DFT results

We ran r²SCAN+rVV10 on Rh2OS2 (P2/c) and found that its formation enthalpy is -0.65 eV per atom. When ScIn3O6 (Pcca) is calculated with r2SCAN, the formation enthalpy is -2.34 eV per atom. When Sr2P (I4/mmm) is calculated with r2SCAN, the formation enthalpy is -0.95 eV per atom. When MgSn3As2Br2 (R3m) is calculated with r²SCAN+rVV10, the formation enthalpy is -0.51 eV per atom. We ran r2SCAN on SrMnO2 (Pca21) and found that its formation enthalpy is -2.41 eV per atom. When Ge3As2Se3 (R-3m) is calculated with r²SCAN+rVV10, the formation enthalpy is -0.17 eV per atom. When GaTiN2 (P2/m) is calculated with r2SCAN, the formation enthalpy is -0.86 eV per atom. We ran r²SCANh on SrCaFeNbO6 (C2/c) and found that its formation enthalpy is -2.89 eV per atom.